[PBEsol on HSE06 geometries] c-elemental silicon, substitutional gold atom adjacent to an interstitial carbon atom, charge 0, spin 3/2, about Cs symmetry, nucleus: Si with 4 Si at 2.32 to 2.36 Å, 3.31 Å from the atom with the most spin, mean of 2 alike (remark: a state with opposed spins is lower; the ground state is unsure; not a gapped ground state in this method; the isotropic part lacks core polarization): Si-29 contact hyperfine constant = -22.1 MHz, anisotropic part b of the silicon-29 hyperfine interaction (where A∥ = a + 2b) = -1.77 MHz